Calculated properties

K3Zn2PtO6 (C2/m) | r2SCAN meta-GGA | saturation magnetisation μ_0M_s: 0.076 T | spin polarisation P(E_F): -99 %
Mg2Ru2Ga (P4/mbm) | r2SCAN meta-GGA | saturation magnetisation μ_0M_s: 0.21 T | spin polarisation P(E_F): -30 %
Li7RhO6 (R3) | r2SCAN meta-GGA | saturation magnetisation μ_0M_s: 0.19 T | spin polarisation P(E_F): -100 %
Ti5Mn4Ga (P4/mmm) | r2SCAN meta-GGA | saturation magnetisation μ_0M_s: 0.19 T | spin polarisation P(E_F): -56 %
Sc6NiTe2 (P-62m) | r2SCAN meta-GGA | saturation magnetisation μ_0M_s: 0.041 T | spin polarisation P(E_F): -19 %
Fe2Ni (P-3m1) | r2SCAN meta-GGA | saturation magnetisation μ_0M_s: 2.14 T | spin polarisation P(E_F): -72 %
LiMn3Cl8 (C2/m) | r²SCAN+U+rVV10 | saturation magnetisation μ_0M_s: 0.62 T | spin polarisation P(E_F): 100 %
CsRbIrF6 (P312) | r2SCAN meta-GGA | saturation magnetisation μ_0M_s: 0.056 T
FrPtTeO6 (P312) | r2SCAN meta-GGA | saturation magnetisation μ_0M_s: 0.070 T | spin polarisation P(E_F): -99 %
CoC2N4H2 (Pnnm) | r2SCAN meta-GGA | saturation magnetisation μ_0M_s: 0.38 T
HgCr4Se8 (F-43m) | r2SCAN meta-GGA | saturation magnetisation μ_0M_s: 0.40 T | spin polarisation P(E_F): 43 %
Sc2ZrGa2 (P4/mbm) | r2SCAN meta-GGA | saturation magnetisation μ_0M_s: 0.23 T | spin polarisation P(E_F): -3 %
KIn2NpI6 (R3) | r²SCAN+U | saturation magnetisation μ_0M_s: 0.097 T
Mn3V(PO4)4 (Pm) | r²SCAN+U | saturation magnetisation μ_0M_s: 0.25 T
ZnMn4S8 (R-3m) | r2SCAN meta-GGA | saturation magnetisation μ_0M_s: 0.20 T | spin polarisation P(E_F): 31 %
MoNi6Cu (P4/mmm) | r2SCAN meta-GGA | saturation magnetisation μ_0M_s: 0.060 T | spin polarisation P(E_F): -59 %
Lu2Co3Si5 (C2/c) | r2SCAN meta-GGA | saturation magnetisation μ_0M_s: 0.047 T | spin polarisation P(E_F): 0.0 %
UCo4Sn (F-43m) | r2SCAN meta-GGA | saturation magnetisation μ_0M_s: 0.52 T | spin polarisation P(E_F): -86 %
Co4Ni7Pt (P-1) | r2SCAN meta-GGA | saturation magnetisation μ_0M_s: 1.14 T | spin polarisation P(E_F): -65 %
La10Ga5Br4 (I4/mcm) | r²SCAN+rVV10 | saturation magnetisation μ_0M_s: 0.005 T | spin polarisation P(E_F): 10 %
Li2Ni3AsO8 (R-3) | r²SCAN+U | saturation magnetisation μ_0M_s: 0.26 T
Li2Mn3F8 (P-1) | r²SCAN+U | saturation magnetisation μ_0M_s: 0.38 T
TiAgAl (Imma) | r2SCAN meta-GGA | saturation magnetisation μ_0M_s: 0.34 T | spin polarisation P(E_F): 16 %
Cr3Rh5 (Amm2) | r2SCAN meta-GGA | saturation magnetisation μ_0M_s: 0.19 T | spin polarisation P(E_F): 10 %